Simulation summary

G-phase Ni<sub>16</sub>Mn<sub>6</sub>Si<sub>7</sub> by DFT (r2SCAN) -> chroma C* 3, lightness L* 79, redness a* 0.00, yellowness b* 3, least plasma energy over polarisations 1.68 eV, ratio of the second-greatest to the greatest of the three principal plasma energies 1
Ga<sub>4</sub>Co<sub>2</sub>Mn in P4/mmm by DFT (r2SCAN) -> chroma C* 5, lightness L* 78.8, redness a* -3, yellowness b* 4, least plasma energy over polarisations 1.53 eV, ratio of the second-greatest to the greatest of the three principal plasma energies 0.71
TiCr<sub>3</sub>N<sub>4</sub> in Pm-3m by DFT (r2SCAN) -> chroma C* 2, lightness L* 67, redness a* -2, yellowness b* 0.0, least plasma energy over polarisations 4.06 eV, ratio of the second-greatest to the greatest of the three principal plasma energies 1
Zr<sub>6</sub>N<sub>5</sub> in C2/m by DFT (r2SCAN) -> chroma C* 6, lightness L* 85, yellowness b* 6, least plasma energy over polarisations 3.11 eV, transmittance of daylight through a film 10 nm thick 29 %, plasmonic quality −ε1/ε2 at 633 nm 0.64
Os<sub>6</sub>La<sub>4</sub>O<sub>19</sub> in I23 by DFT (r2SCAN) -> chroma C* 13, lightness L* 49, redness a* 2, yellowness b* -13, share of sunlight that a flat surface absorbs 76 %, transmittance of daylight through a film 10 nm thick 83 %
orthorhombic CrB by DFT (r2SCAN) -> chroma C* 7, lightness L* 77, redness a* 4, yellowness b* 6, least plasma energy over polarisations 3.32 eV, ratio of the second-greatest to the greatest of the three principal plasma energies 0.94